We ran r²SCAN on the (101) surface plane of Nb2Si (I4/mcm) (t_film = 9.8 Å) and found that its DOS near EF (about ±0.2 eV) is 0.788 states/eV per atom.
We ran r²SCAN on the (0001) surface of MnPt3 (P63/mmc) (6.8 Å film) and found that its DOS near EF (about ±0.2 eV) is 0.781 states/eV per atom, its degree of spin polarisation around EF is -6.90 % and its maximum atom-resolved spin moment is 4.345 μ_B.
When the (110) surface plane of TaNbCo (Fmmm) (t_film = 4.3 Å) is calculated with HSE12, the DOS near EF (about ±0.2 eV) is 0.650 states/eV per atom.
We ran MS-B86bl on the (110) surface plane of RuPt4Pd (P4/mmm) (t_film = 5.8 Å) and found that its DOS near EF (about ±0.2 eV) is 1.367 states/eV per atom.
When the (100) surface plane of NbNi2Al5 (I4/mmm) (t_film = 3.9 Å) is calculated with r²SCAN, the DOS near EF (about ±0.2 eV) is 0.514 states/eV per atom.
We ran optB88-vdW on the (110) surface plane of B2 OsAl (t_film = 10.6 Å) and found that its DOS near EF (about ±0.2 eV) is 0.921 states/eV per atom.
We ran GGA-PBEsol on CrRu2 (C2/m) and found that its DOS near EF (about ±0.2 eV) is 1.022 states/eV per atom.
We ran r²SCAN on Np2Pt2In (P4/mbm) and found that its DOS near EF (about ±0.2 eV) is 0.913 states/eV per atom, its degree of spin polarisation around EF is 43.74 % and its maximum atom-resolved spin moment is 3.628 μ_B.
We ran TM on PdCu2 (I4/mmm) and found that its DOS near EF (about ±0.2 eV) is 0.285 states/eV per atom and its Fermi-surface average of vF is 8.333 10⁵ m/s.
When LaZn5Ga2 (Immm) is calculated with HSE12s, the DOS near EF (about ±0.2 eV) is 0.247 states/eV per atom.
We ran r²SCAN on a (10-10)-oriented film of Zr6CO2 (around 15 Å in thickness, indices relative to the ordered structure's axes, outermost O exchanged for Se) and found that its DOS near EF (about ±0.2 eV) is 0.787 states/eV per atom.
When Ti4IrRh (P4/mmm) is calculated with r²SCAN, the DOS near EF (about ±0.2 eV) is 0.389 states/eV per atom.
We ran vdW-DF2 on the (0001) surface of ZrTi6Ge4 (R-3m) (7.0 Å film) and found that its DOS near EF (about ±0.2 eV) is 1.445 states/eV per atom.
We ran r²SCAN on the (11-20) surface plane of Ba2NiZn (R3m) (t_film = 6.5 Å) and found that its DOS near EF (about ±0.2 eV) is 0.861 states/eV per atom.
When the (111) surface of VRh3 (Pm-3m) (8.7 Å film) is calculated with r²SCAN, the DOS near EF (about ±0.2 eV) is 1.047 states/eV per atom.
We ran r²SCAN on a (110) film of ZrPd2In (about 9 Å thick, with Mg for the outermost In) and found that its DOS near EF (about ±0.2 eV) is 0.615 states/eV per atom.